Computed values

formula & symmetry & system & theory & remark & mean electron mass [m_e] & expt. \\
\hline
Lu4AlSiNO8 & P21/c & - & HSE06 & - & 0.41 & - \\
CsBiSSe & R3m & under biaxial strain of -0.8% in the (0001) plane & r2SCAN+SOC & - & 0.25 & - \\
C28H12F4N4O2S2 & P-1 & at 3 GPa & r2SCAN+D3(BJ)-ATM & doubtful & 1.33 & - \\
Cd4OS3 & Pmn21 & - & PBEsol & - & 0.09 & - \\
MgK2SnS4 & P-42m & - & OFR2 & - & 0.35 & - \\
Sr2ZnO3 & P-3m1 & - & r2SCAN & - & 0.35 & - \\
HgMg4Te5 & R3m & - & r2SCAN+rVV10 & - & 0.13 & - \\
RbKCl2F12 & R-3 & under biaxial strain of +2% in the (11-20) plane & r2SCAN & doubtful: two programs disagree under PBEsol & 4.03 & - \\
C12H12N2Te2 & P-1 & +3% uniaxial strain along [001], other dimensions held & r2SCAN+D3(BJ) & - & 1.18 & - \\
WOBr4 & I4 & -2.25% biaxial strain in the (001) plane, other dimensions held & GLLB-SC & - & 1.06 & - \\
anti-Ruddlesden-Popper Sr4Sb2O & I4/mmm & - & PBEsol+SOC & - & 0.19 & - \\
C4H8N2O2Se & P-1 & external pressure of 1.5 GPa & rVV10 & doubtful & 3.17 & - \\
KGaSnS4 & I-4 & - & SCAN & - & 0.48 & - \\
TiO2(B) & C2/m & +6.75% shear strain between [001] and [010] & r2SCAN & - & 2.17 & unstrained TiO2 (anatase, I41/amd): electron mass 1 m_e (single crystal) \\
MgTiN2 & R-3m & - & PBEsol & doubtful: the gap is so narrow that the bands may be inverted & 0.41 & - \\
Sc2CdGeO5 & P3m1 & - & r2SCAN+rVV10 & - & 0.56 & - \\